Computed values

Within SCAN, Cs3ScI6 [#225] (remark: doubtful: it includes the strain energy of another functional's geometry) is found to have an enthalpy of formation of -1.7 eV per atom.
Within PET-OMAD-S (machine-learned potential), Ge2Ga2S5 [#164] (remark: doubtful: it includes the strain energy of another functional's geometry) is found to have an enthalpy of formation of -0.4 eV per atom.
Within GGA-PBEsol, Sr2WO5 [Pnma] (remark: doubtful: it includes the strain energy of another functional's geometry) is found to have an enthalpy of formation of -2.8 eV per atom.
Within MACE-MPA-0 (machine-learned potential), TaTiC [#164] is found to have an enthalpy of formation of -0.6 eV per atom.
Within r²SCAN, PaOBr3 [C2/m] (remark: doubtful: it includes the strain energy of another functional's geometry) is found to have an enthalpy of formation of -2.4 eV per atom.
Within GGA-PBEsol, MgCdTe2 [R3m] is found to have an enthalpy of formation of -0.6 eV per atom.
Within GGA-PBE, WReS3Te [P3m1] (remark: doubtful: it includes the strain energy of another functional's geometry) is found to have an enthalpy of formation of -0.3 eV per atom.
MgZnO2 [#59] was studied in GGA-PBEsol (remark: doubtful: it includes the strain energy of another functional's geometry), where its enthalpy of formation equals -2.1 eV per atom.